Computed values

one-shot HSE06 on r2SCAN+rVV10 orbitals and geometries predicts that an m-HfO₂ (1̄11) slab in vacuum (P21/c, 5 cation layers) (surface peroxide formed by adding 1 O to each face of the 44 Å² cell) (remark: not checked against measurements; the k-mesh can miss a band edge) has an E_vac − E_VBM averaged over both surfaces of 8.02 eV, an E_ea averaged over the two sides of 2.44 eV and a computed band gap (counting any surface states) of 5.58 eV.

ωB97M-V//ωB97X-D3(BJ) gives the gas-phase ion-pair formation e⁻ + TaClBr → TaBr⁺ + Cl⁻ + e⁻ (remark: not checked against measurements; a ground state's spin is unsure) a 0 K thermochemical limit for the reaction of 8.89 eV.